Formula & Symmetry & Case & Functional & Remark & Surface energy [J/m²] \\
\hline
(100)-oriented AuS$_2$Sc surface & Pnma & - & DFT (r2SCAN) & - & 0.4 \\
(0001)-oriented SSb$_2$Se$_2$ surface & R-3m & - & r2SCAN+rVV10 & - & 0.2 \\
gamma-MnS & P63mc & (21-30) surface & r2SCAN+rVV10 & - & 0.8 \\
La2ZrS5 & Pnma & (211) surface & r2SCAN+rVV10 & - & 0.9 \\
(0001)-oriented CdHg$_4$Sr surface & P-6 & - & DFT (r2SCAN) & - & 0.5 \\
Rb2Na2Sn2Sb2BrCl & P-3m1 & (10-13) surface & r2SCAN+rVV10 & may be polar & 0.5 \\
Tl₂SrTiS₄(001) surface & P2₁2₁2 & - & r2SCAN+rVV10 & - & 0.4 \\
(001)-oriented orthorhombic GeS surface & - & - & r2SCAN+D4 & - & 0.3 \\
valentinite (O$_3$Sb$_2$) & - & (100) surface & r2SCAN+rVV10 & - & 0.3 \\
Sr3SnTe4 & Pm-3m & (110) surface & r2SCAN+rVV10 & - & 0.6 \\
(121)-oriented Au$_2$MgO$_4$ surface & I4$_1$/a & - & DFT (r2SCAN) & - & 1.3 \\
(010)-oriented Ge$_4$Nd$_4$PbSnZn$_{12}$ surface & Pmm2 & - & DFT (r2SCAN) & - & 0.8 \\
(01-11)-oriented Hf$_2$O surface & P-3m1 & - & DFT-PBEsol & - & 1.8 \\
(001)-oriented S$_2$V surface & I-4m2 & - & DFT (r2SCAN) & perhaps lowered by a distortion & 0.2 \\
(11-1)-oriented LiO$_3$V surface & P2$_1$/c & - & DFT (r2SCAN) & perhaps lowered by a distortion & 0.6 \\
(100)-oriented Al$_5$SiSr surface & P4/mmm & - & DFT (r2SCAN) & - & 0.2 \\
(01-12)-oriented Bi$_4$CuGeIr$_7$Se$_8$Te$_3$ surface & R3 & - & DFT (r2SCAN) & may be polar & 0.9 \\
(11-1)-oriented Ca$_2$O$_5$W surface & P2$_1$ & - & r2SCAN+U & - & 0.8 \\
MnTiGeO5 & Pnma & (001) surface & r2SCAN+U & - & 0.7 \\
(001)-oriented AlFTe surface & Pbca & - & r2SCAN+rVV10 & - & 0.1 \\
(10-17)-oriented InSe$_2$Tl surface & R-3m & - & DFT (r2SCAN) & - & 0.2 \\
Mg5ZnSn6Sb12 & I-4 & (106) surface & DFT (r2SCAN) & - & 0.5 \\
(01-1)-oriented ClMoReS$_3$ surface & P-1 & - & r2SCAN+rVV10 & - & 0.6 \\
(113)-oriented As$_8$BeCd$_2$Zn surface & C222 & - & r2SCAN+rVV10 & may be polar & 0.7 \\
(11-20)-oriented AsHgP surface & R3m & - & r2SCAN+rVV10 & perhaps lowered by a distortion & 0.7 \\
Os5Al3 & P4/mmm & (103) surface & DFT (r2SCAN) & - & 2.3 \\
(01-12)-oriented ordered Na$_{2.5}$Li$_{0.5}$AlF$_6$ surface & R3 & - & DFT (r2SCAN) & perhaps lowered by a distortion & 0.5 \\
(110)-oriented ordered Ga$_{0.25}$Al$_{0.75}$As surface & I-42m & - & DFT (r2SCAN) & - & 0.8 \\
(110)-oriented LaO$_5$S$_2$Ti$_2$Y surface & I4mm & - & DFT (r2SCAN) & - & 0.9 \\
(11-2)-oriented Cl$_6$TlV surface & C2/c & - & r2SCAN+rVV10 & - & 0.2 \\
WO3 & P2/c & (20-1) surface & DFT (r2SCAN) & perhaps lowered by a distortion & 0.5 \\
(112)-oriented C$_2$Ca$_2$Re surface & Pnma & - & DFT-PBEsol & - & 1.3 \\